Simulation summary

| Compound | System | Theory | Remark | Result |
|---|---|---|---|---|
| AlN(10-10), with one F on each top Al and one H on each top N, after replacing 3.2 N per nm² by 3 F each | removal of one surface atom as AlF3(g), simulation cell with a 0.93 nm² cross-section parallel to the surface | r²SCAN+rVV10 | not checked against measurements; a rebuilt layer, which a real surface needn't reach; an upper bound | minimum removal energy over the sites sampled, any ligands coming from the surface 2.25 eV |
| H-terminated Si(100)-(2×1) with one H per dimer atom | reaction Si-H* + MoO2Cl2 → Si-Cl* + MoHO2Cl (ligand's swap with surface hydrogen), cell cross-section 1.18 nm² parallel to the surface | transition-state theory on HSE06-D3(BJ)//r²SCAN+rVV10 | not checked against measurements | common logarithm of the rate constant in s⁻¹ for the adsorbed reactant to cross the barrier at 300 °C 4.0; common logarithm of the rate constant in s⁻¹ for the adsorbed reactant to cross the barrier at 400 °C 5.2 |
| wurtzite-type AlN with magnesium substituted on 16.7% and hafnium on 16.7% of the cation sites | (0001) film, +3% biaxial strain, one Al32Mg8Hf8N48 SQS | DFT (PBEsol) | not checked against measurements | longitudinal acoustic velocity along c (open circuit) 6.99 km/s |
| Al/β-Mo2N(001) (single adatom, clean surface) | prior to any reaction with the substrate | DFT (PBEsol) | the same calculation in r2SCAN+rVV10 missed its lab check | atomic binding energy to the surface, referenced to the atom in vacuum (positive if bound) 4.16 eV |
| gaseous MoCp(allyl)⁺ | quartet, cation of: (allyl)(cyclopentadienyl)molybdenum | PBE0-D3(BJ)//ωB97X-D3(BJ) | a ground state's spin is unsure | ΔE_elec (doublet − quartet) 0.04 eV |
| the sixth transition state in the aqueous cleavage of the Si-N bond of Si(NH2)2-NH in the ring Si(NH2)2NH(SiH2NH)2 (a cluster model of silicon nitride) by acid hydrolysis with H3O⁺ | 3 further explicit waters, etchant at 1 mol/L, associative path; at this point: Si-N breaks | ωB97M-V/SMD//B3LYP-D4 | - | Wiberg bond index (WBI) for the Si-N bond to the departing group 0.20; intrinsic atomic orbital partial charge on the central silicon atom 1.76 e; intrinsic atomic orbital (IAO) charge of the departing nitrogen -0.98 e |
| gaseous SeBr3 | name: selenium tribromide | ωB97M-V//ωB97X-D3(BJ) | - | Br(4p) character of the hole left by vertical ionisation 59 %; Se(4p) character of the hole left by vertical ionisation 36 %; root-mean-square radius of the orbital emptied on vertical ionisation 2.3 Å |
| clean Mo(110) | C atom (bonded to 2 H, C and Ru, and to Mo of the surface) of intact adsorbed RuCpEt(CO)2, coverage = 0.89/nm2 | r²SCAN ΔSCF on r²SCAN+rVV10 geometries | not checked against measurements | core-level C 1s binding-energy shift (relative to C bonded to 2 H, C and Ru in gaseous RuCpEt(CO)2, after adding the adsorbate-free surface's work function) -0.79 eV; initial-state part of the C 1s shift (relative to C bonded to 2 H, C and Ru in gaseous RuCpEt(CO)2, after adding the adsorbate-free surface's work function) 1.64 eV; final-state (screening) part of the C 1s shift (relative to C bonded to 2 H, C and Ru in gaseous RuCpEt(CO)2, after adding the adsorbate-free surface's work function) -2.43 eV |